DFT results

LC-ωPBE-D3(BJ)/SMD//B3LYP-D4 run on H₃PO₄ cleavage of the Si-O bond in Si(C₆H₅)(OH)₂-OSiH₃, a cluster model of a low-k film or silane monolayer, in aqueous solution, 3 further explicit waters, etchant at 1 mol/L, associative path (remark: this method missed its lab check; the change with temperature is unreliable) finished: log10 of the Eyring rate constant per bond (s⁻¹) at 80 °C and 1 M etchant = 1.7, log10 of the Eyring rate constant per bond (s⁻¹) at 160 °C and 1 M etchant = 1.9
HISS run on zinc-blende GaAs in F-43m, Se on As's site next to interstitial H, net spin 0 μB at charge +2 and 1 μB at charge +1, in a metastable form at charge +1 (remark: one charge is never the lowest (negative U); the pair isn't bound at some charges; such barriers missed their lab check, and real ones can be far lower) finished: Marcus barrier height for electron trapping at the defect with charge +2 = 0.02 eV, hole capture barrier E_b (classical, CCD, initial charge state q = +1) = 0.32 eV, nonradiative hole capture barrier in the Marcus approximation, charge state +1 before capture = 0.33 eV
HSE06 on r2SCAN geometries run on GaN in P6₃mc, periodically ordered alloy containing 1 Al_Ga per 8 Ga lattice sites, wurtzite structure, neutral Ga7AlN8 cell of symmetry P3m1, in tension along [0001], other stresses relaxed (remark: on a coarse k-mesh that may miss the band edges) finished: band gap at the r2SCAN peak stress (highest occupied to lowest unoccupied level, zero if the solute adds carriers) = 1.94 eV
r2SCAN on r2SCAN+rVV10 geometries run on adsorbate-free Cu(111), C atom (bonded to 2 H, N and C; one of 2 alike) of intact adsorbed SiH3(NEt2), coverage 1.14 per nm² finished: ground-state q_Bader(C) = 0.32 e, final-state partial charge on C from Bader analysis, including the charge of the core hole = -0.76 e, Bader electrons gained by the adsorbate upon core-hole creation (overestimates the charge transfer) = 0.52, initial-state C 1s CLS range over like atoms (max − min) = 0.06 eV
r2SCAN ΔSCF on r2SCAN+rVV10 geometries run on (1̄11) face of monoclinic-phase HfO₂ hydroxylated to 2.3 terminal and 2.3 bridging OH nm⁻² with 2.3 coadsorbed H₂O nm⁻², surface O atom (bonded to 2 H and Hf; donating an H bond to O; 0.2 Å below the adsorbate-free surface's top heavy atom) beside intact adsorbed MoO2Cl2, coverage 0.76 per nm² (remark: its lab check passed, but had no case like this; a bond of the surface opens) finished: O 1s binding energy (referenced to the vacuum level of the adsorbate-free surface, calibrated to one measured line) = 538.44 eV, O 1s binding energy shift relative to the substrate peak = 3.70 eV, O 1s XPS shift due to initial-state effects, measured from the substrate's own peak = 1.92 eV, relaxation contribution to the O 1s chemical shift with respect to the substrate peak = 1.78 eV
DFT (r2SCAN) run on an extra Y atom in phosphosilicate glass with one P to eight Si, charge +1, Fermi level at mid-gap, mean over cells' lowest sites (remark: not checked against measurements; the glass is a bond-switching model) finished: incorporation energy with respect to bulk Y = -3.60 eV, formation energy with μ_Y set to the energy of an isolated Y atom = -7.71 eV
HSE06 on r2SCAN+rVV10 geometries run on polar orthorhombic (Pca21) Hf0.5Zr0.5O2 with Li on 6.25% of the cation sites and compensating vacancies on 4.69% of the O sites, stress-free, one quasi-random Hf15Zr15Li2O61 cell, uniform polarization reversal through the tetragonal structure (remark: the polar phase is strongly distorted) finished: theoretical band gap (at the transition state) = 5.6 eV
HSE06 on r2SCAN geometries run on amorphous oxide with a metal composition of In:Ga:Zn = 3:2:1, O atom (bonded to 2 In and 1 Ga; 3.92 Å from the defect) at an O vacancy holding one H (charge -1; as H on metal; the missing O was bonded to 1 In, 1 Ga and 2 Zn; nearest metals Ga at 1.8 Å, Zn at 1.8 Å, In at 2.4 Å, Zn at 2.4 Å and Ga at 2.6 Å) (remark: such values missed their lab check; a learned potential made the glass; it may ionize in a larger cell; metals trap two of the electrons, and in HSE06 such forms are almost never as stable as charge +1) finished: ¹⁷O C_Q = 3.72 MHz
LAK on r2SCAN geometries run on amorphous In-Zn-O with In:Zn = 2:1, O atom (bonded to 3 In and 1 Zn at 2.03 to 2.38 Å), defect-free, quenched sample 3 (remark: such values missed their lab check; a learned potential made the glass) finished: ¹⁷O C_Q = 2.16 MHz
r2SCAN+rVV10//rev-vdW-DF2 run on Al(CH3)2 adsorbed on Al-terminated Al3Ti(110) precovered with 10.0 Cl per nm², 1.4 nm² cell (remark: the same calculation in rev-vdW-DF2 missed its lab check on clean surfaces; the surface itself rearranges; the layer rearranges into a lower form than its reference; an adsorbed state may be short-lived; may include a further rebuilding of the surface) finished: formation energy referenced to solid Al and gas-phase CH₄ and H₂ = 0.45 eV
DFT (PBEsol) run on single Ni adatom on α-cristobalite SiO2(101) with 2.4 OSiMe3 and 2.4 OH per nm², unreacted with the surface (remark: the same calculation in r2SCAN+rVV10 missed its lab check; may include a change of the surface itself; an atom lies within the surface; rests on an intact structure that is metastable against reacting with the surface) finished: −E_ads, relative to the free atom (positive for stable adsorption) = 2.41 eV
DFT (r2SCAN) run on CdTe, Na–vacancy complex (Na_{Cd}–Vac_{Te}), charge +1 (remark: such values missed their lab check, which had only other elements) finished: mean initial-state Te 3d binding energy shift of 3 atoms at 3.7 Å from the defect centre, relative to the pristine crystal = -0.23 eV, mean initial-state Cd 3d binding energy shift of 3 atoms at 4.2 Å from the defect centre, relative to the pristine crystal = 0.70 eV, mean initial-state Te 3d binding energy shift of 2 atoms at 4.9 Å from the defect centre, relative to the pristine crystal = 0.37 eV, mean initial-state Cd 3d binding energy shift of 6 atoms at 4.9 Å from the defect centre, relative to the pristine crystal = 0.14 eV, mean initial-state Te 3d binding energy shift of 3 atoms at 5.8 Å from the defect centre, relative to the pristine crystal = 0.43 eV